Computed values

formula & symmetry & system & functional & remark & result \\
\hline
AgBrCl & P2$_1$/m, No. 11 & uniaxial strain ε = +1% along [010] & GFN1-xTB (tight binding) & doubtful: it relaxed to a cell whose proportions differ from the given one's by over 8%; without LO-TO splitting & top zone-centre optical mode 206 cm-1 \\
Y4PAsBiSb & P2/m & - & PBEsol & - & min. optical phonon freq. at Γ (imag. as negative) 71.68 cm-1 \\
Ti$_2$WGe$_2$Si$_4$ & C222, No. 21 & - & LDA & - & near-Fermi-level density of states (DOS, window half-width ≈ 0.2 eV) 0.282 states/eV per atom \\
YNiGe$_2$ & R$\bar{3}$m, No. 166 & - & PET-OMat-S (machine-learned potential) & - & heat of formation -0.7 eV atom⁻¹ \\